Calculated properties

We ran DFT-PBEsol on Mn3Fe2Pd2Ni3 (space group P4mm) and found that its DOS within ~0.4 eV of E$_{F}$ is 0.878 states/eV per atom, its spin polarization near the Fermi level is -29.29 %, its G$_{H}$ is 75.96 GPa, its isotropic Young's modulus in the Voigt–Reuss–Hill (VRH) scheme is 200.3 GPa, its elastic constant C$_{11}$ is 297.4 GPa and its elastic constant C$_{12}$ is 76.25 GPa.
When the neutral $\mathrm{Te_{i}}$ defect in Pd$_{2}$SbTe$_{3}$ (space group P$\bar{3}$) (cell size N$_{atoms}$ = 36) is calculated with DFT-r2SCAN, the DOS within ~0.4 eV of E$_{F}$ is 0.504 states/eV per atom.
We ran SCAN on N substituting for C in LuB2C2 (space group P4/mbm) (12.5% N) and found that its DOS within ~0.4 eV of E$_{F}$ is 0.170 states/eV per atom.
When the neutral $\mathrm{V_{P}}$ defect in Y$_{4}$AsPSe$_{2}$ (space group P2/m) (cell size N$_{atoms}$ = 32) is calculated with rev-vdW-DF2, the DOS within ~0.4 eV of E$_{F}$ is 0.386 states/eV per atom.
We ran optB88-vdW on the $\mathrm{La_{Y}}$ defect (next to 3 P and 3 Te) in Y$_{8}$P$_{3}$Te$_{4}$Se (space group R$\bar{3}$m) (1 of 16 replaced) and found that its DOS within ~0.4 eV of E$_{F}$ is 0.382 states/eV per atom.
When a neutral Al vacancy in CrPt2Al (space group P4/mmm) (32-atom cell) is calculated with DFT-r2SCAN, the DOS within ~0.4 eV of E$_{F}$ is 0.514 states/eV per atom, the spin polarization near the Fermi level is 44.26 %, the total spin magnetic moment of the cell is 31.38 μ_B and the maximum local spin moment is 3.541 μ_B.
We ran DFT (LDA) on the neutral $\mathrm{V_{Ni}}$ defect (site 4 of 4) in titanium molybdenum nickel silicide TiMoNi$_{4}$Si$_{9}$ (space group Cm) (cell size N$_{atoms}$ = 45) and found that its DOS within ~0.4 eV of E$_{F}$ is 0.439 states/eV per atom.
We ran DFT-r2SCAN on the tantalum molybdenum boride TaMo$_{2}$B$_{2}$ (space group P4/mbm) and found that its DOS within ~0.4 eV of E$_{F}$ is 0.429 states/eV per atom.
When MgCu$_{8}$In$_{3}$ intermetallic (space group P3m1) is calculated with N12, the DOS within ~0.4 eV of E$_{F}$ is 0.257 states/eV per atom.
When the $\mathrm{In_{Si}}$ defect in Cr3Si-type trimolybdenum silicide (25% In substitution) is calculated with r²SCAN+D3(BJ)-ATM, the DOS within ~0.4 eV of E$_{F}$ is 0.462 states/eV per atom.
When the $\mathrm{Br_{Te}}$ defect (site 3 of 4) in W$_{3}$MoSe$_{4}$Te$_{4}$ (space group Pm) (25% Br substitution) is calculated with rev-vdW-DF2, the DOS within ~0.4 eV of E$_{F}$ is 0.301 states/eV per atom.
We ran MS0 on the neutral $\mathrm{V_{Ge}}$ defect (site 2 of 7) in Sn$_{3}$Ge$_{7}$Si$_{2}$ (space group Cm) (cell size N$_{atoms}$ = 36) and found that its DOS within ~0.4 eV of E$_{F}$ is 0.170 states/eV per atom.
We ran r²SCAN+D3(BJ) on ZrW2MoS8 (space group Cm) and found that its DOS within ~0.4 eV of E$_{F}$ is 0.259 states/eV per atom.
When the neutral $\mathrm{Ni_{Fe}}$ defect (next to 3 Fe, 8 Ni and 1 Pd) in Fe$_{4}$PdNi$_{7}$ intermetallic (space group P$\bar{1}$) (cell size N$_{atoms}$ = 24) is calculated with r²SCAN+rVV10, the DOS within ~0.4 eV of E$_{F}$ is 0.790 states/eV per atom, the spin polarization near the Fermi level is -64.88 %, the total spin magnetic moment of the cell is 32.51 μ_B and the maximum local spin moment is 3.146 μ_B.
When FeGa intermetallic (space group R$\bar{3}$m) is calculated with DFT (LDA), the DOS within ~0.4 eV of E$_{F}$ is 0.816 states/eV per atom, the spin polarization near the Fermi level is -30.03 % and the maximum local spin moment is 1.834 μ_B.
When the $\mathrm{Ga_{Au}}$ defect (6-fold site) in gold indium tin antimonide Au$_{7}$InSn$_{2}$Sb$_{2}$ (space group Fmmm) (1 of 14 replaced) is calculated with DFT-r2SCAN, the DOS within ~0.4 eV of E$_{F}$ is 0.398 states/eV per atom.
We ran mBEEF on Ni2Si (space group I4/mmm) and found that its DOS within ~0.4 eV of E$_{F}$ is 0.501 states/eV per atom.
When the $\mathrm{W_{In}}$ defect (site 1 of 2) in indium telluride In$_{3}$Te$_{4}$ (space group R$\bar{3}$m) (1 of 12 replaced) is calculated with DFT-r2SCAN, the DOS within ~0.4 eV of E$_{F}$ is 0.393 states/eV per atom.
We ran HSEsol on the neutral $\mathrm{V_{Zr}}$ defect (3-fold site) in zirconium aluminum nitride Zr$_{4}$AlN$_{2}$ (space group Cmcm) (cell size N$_{atoms}$ = 28) and found that its DOS within ~0.4 eV of E$_{F}$ is 0.298 states/eV per atom.
We ran DFT-HSE06 on the neutral $\mathrm{H_{i}}$ defect in ZrCu$_{2}$Sn intermetallic (space group P6$_{3}$/mmc) (cell size N$_{atoms}$ = 32) and found that its DOS within ~0.4 eV of E$_{F}$ is 0.259 states/eV per atom.
When the neutral $\mathrm{V_{S}}$ defect (site 3 of 3) in Y$_{8}$P$_{3}$S$_{4}$ (space group C2/m) (cell size N$_{atoms}$ = 30) is calculated with DFT-r2SCAN, the DOS within ~0.4 eV of E$_{F}$ is 0.402 states/eV per atom.
When the $\mathrm{F_{B}}$ defect in aluminum diboride (AlB$_{2}$) (space group P6/mmm) (1 of 36 replaced) is calculated with DFT-PBEsol, the DOS within ~0.4 eV of E$_{F}$ is 0.128 states/eV per atom.
When the $\mathrm{Se_{P}}$ defect in Rh$_{4}$SiP (space group R$\bar{3}$m) (1 of 4 replaced) is calculated with DFT-r2SCAN, the DOS within ~0.4 eV of E$_{F}$ is 0.463 states/eV per atom.
When the neutral $\mathrm{V_{Nb}}$ defect (12-fold site) in Nb$_{4}$Ru$_{5}$Ir intermetallic (space group P$\bar{1}$) (cell size N$_{atoms}$ = 30) is calculated with DFT-r2SCAN, the DOS within ~0.4 eV of E$_{F}$ is 0.674 states/eV per atom.
We ran r²SCAN+SOC on TaWSe$_{3}$Te (space group Imm2) and found that its DOS within ~0.4 eV of E$_{F}$ is 0.384 states/eV per atom.
We ran BEEF-vdW on the $\mathrm{Tl_{Al}}$ defect in La$_{5}$Ag$_{4}$Al intermetallic (space group P4/mmm) (1 of 4 replaced) and found that its DOS within ~0.4 eV of E$_{F}$ is 1.113 states/eV per atom.
When the neutral $\mathrm{Al_{La}}$ defect in LaInAl intermetallic (space group P$\bar{6}$m2) (cell size N$_{atoms}$ = 36) is calculated with DFT-PBEsol, the DOS within ~0.4 eV of E$_{F}$ is 0.510 states/eV per atom.
We ran DFT-HSE06 on the $\mathrm{C_{N}}$ defect (next to 3 Al and 1 Mo) in molybdenum aluminum nitride MoAlN$_{2}$ (space group P3m1) (25% C substitution) and found that its DOS within ~0.4 eV of E$_{F}$ is 0.294 states/eV per atom.
We ran r²SCAN+rVV10 on FeRh$_{2}$Al$_{8}$ intermetallic (space group Immm) (remark: not the ground state) and found that its DOS within ~0.4 eV of E$_{F}$ is 0.221 states/eV per atom, its spin polarization near the Fermi level is 24.84 % and its maximum local spin moment is 1.740 μ_B.
When Sc$_{3}$Rh$_{2}$Ag intermetallic (space group P4/mmm) is calculated with DFT-r2SCAN, the DOS within ~0.4 eV of E$_{F}$ is 0.575 states/eV per atom.
We ran r²SCAN+rVV10 on a neutral Cu vacancy (site 3 of 5) in NiCu15 (space group P-6m2) (48-atom cell) and found that its DOS within ~0.4 eV of E$_{F}$ is 0.357 states/eV per atom.
We ran DFT-r2SCAN on the neutral $\mathrm{V_{Au}}$ defect (next to 1 Au, 1 Cu and 6 Sn) in CoAu$_{2}$CuSn$_{4}$ intermetallic (space group P3m1) (cell size N$_{atoms}$ = 32) and found that its DOS within ~0.4 eV of E$_{F}$ is 0.489 states/eV per atom.